DFT results

1. SnSi4C3Ge2 (I-4m2), (100) slab, t_film = 5.2 Å: DFT (PBEsol) surface energy per unit area 1.2 J/m^2
2. VTlC2 (R3m), (11-20) slab, t_film = 7.0 Å: DFT (PBE) EA 3.5 eV
3. AlBP2 (C2/m), (100) slab, t_film = 17.6 Å: PET-MAD-S 1.6 (machine-learned potential) surface energy per unit area 0.7 J/m^2
4. Ga4SnSe7 (Pc), neutral Ga vacancy (site 3 of 4), 24-atom simulation cell: DFT (PBEsol) calculated energy separation between the highest filled and lowest empty states 0.000 eV
5. Ti2HfN3 (P-3m1), (10-10) slab, t_film = 7.9 Å: DFT (LDA) work function φ 3.9 eV
6. Ti3C2F (P-4m2): DFT (r2SCAN) elastic constant C33 302.9 GPa, elastic constant C44 55.96 GPa
7. ordered Mg0.5Zn0.5O (Cmmm), (100) slab, t_film = 7.8 Å: DFT (PBE) work function φ 5.3 eV
8. Sn3SSe5, sheet: r2SCAN+SOC (remark: doubtful) valence band maximum below the vacuum level 6.4 eV
9. tetragonal nickel chromite, Ni-site Sb, 1/4 substitution: DFT (LDA) DOS within ~0.4 eV of EF 0.484 states/eV per atom, spin polarization ratio near the Fermi energy 92.25 %, net spin magnetization integrated over the cell 18.98 Bohr magnetons, maximum spin magnetic moment on a single atom 2.725 Bohr magnetons
10. CdMg2O3 (I-4m2), Cu substituting for Mg, 10% Cu: DFT (PBE) cell length a 3.409 angstrom, lattice parameter c 14.07 angstrom, mean dopant-site bond length (CN = 4) 2.017 angstrom, lattice volume change on a per-atom basis -0.234 %
11. WMoIn2As2 (C2/m), (010) surface, 8.3 Å film: DFT (PBEsol) average nearest-neighbour interatomic distance 2.612 angstrom, separation of the film's two opposite outermost atomic planes 8.212 angstrom, separation of the closest pair of atoms 2.475 angstrom
12. AlB2-type yttrium diboride, at a (0001) biaxial strain of -1%: DFT (r2SCAN) DOS within ~0.4 eV of EF 0.299 states/eV per atom
13. aluminum antimonide (AlSb) (P3m1), neutral Al vacancy, Al-rich chemical potentials, 36 atoms per supercell, biaxial ε∥ = +0.8% in (0001): DFT (LDA) (remark: doubtful: it includes the strain energy of another functional's geometry) E_f 2.9 eV
14. La2NiZnO6 (R-3), neutral Zn vacancy, 40-atom cell: DFT (PBEsol) net spin magnetization integrated over the cell 2.001 Bohr magnetons, maximum spin magnetic moment on a single atom 0.126 Bohr magnetons
15. AlBAs2 (R3m), (11-20) slab, t_film = 9.3 Å: revPBE+D3(BJ) EA 4.4 eV
16. ordered Mg0.5Cd0.25Zn0.25O (P3m1), neutral Mg-on-Cd antisite defect, 32-atom simulation cell: hybrid DFT (HSE06) calculated widest DOS gap near the Fermi level EF 2.900 eV, calculated energy separation between the highest filled and lowest empty states 2.900 eV